At the HSE06 hybrid DFT level, rhombohedral CdZn3S2Te2 (R3m) shows a theoretical bandgap energy of 0.72 eV. According to r2SCAN meta-GGA, monoclinic ReSnTeS2Se (Cm) (remark: doubtful: it includes the strain energy of another functional's geometry) has an E_form of -0.30 eV per atom.